With DFT-r2SCAN, we obtain for Ta3Au (space group P4/mmm) a shortest Ta–Ta distance of 2.82 Å and a nearest-neighbour bond length d(Ta–Au) of 2.88 Å.